SrIrTeO6 [P312], neutral O vacancy
functional: r2SCAN meta-GGA
change of the net moment by a vacancy: 0.00 μB

tetragonal Mg$_5$Te$_4$S [I$\bar{4}$m2, no. 119], neutral sulfur vacancy
functional: r2SCAN+rVV10
change of the net moment by a vacancy: 0.00 μB

LiTmTe2 [P-3m1], neutral Te vacancy
functional: r2SCAN+rVV10
remark: 4f moments left out
change of the net moment by a vacancy: 0.00 μB

Ag2ZnSiO4 [Pc], neutral O vacancy
functional: r2SCAN+rVV10
change of the net moment by a vacancy: 0.00 μB

monoclinic Fe$_7$Ti$_3$O$_{15}$ [Cc, no. 9], neutral oxygen vacancy
functional: r2SCAN meta-GGA
change of the net moment by a vacancy: 0.04 μB

trigonal In$_2$TeO$_6$ [P321, no. 150], neutral oxygen vacancy
functional: r2SCAN meta-GGA
change of the net moment by a vacancy: 0.00 μB

tetragonal CuHg$_2$AlTe$_4$ [I$\bar{4}$2m, no. 121], neutral mercury vacancy
functional: r2SCAN+rVV10
change of the net moment by a vacancy: 0.00 μB

trigonal Cs$_2$NbF$_6$ [P$\bar{3}$m1, no. 164], neutral niobium vacancy
functional: r2SCAN meta-GGA
change of the net moment by a vacancy: 0.08 μB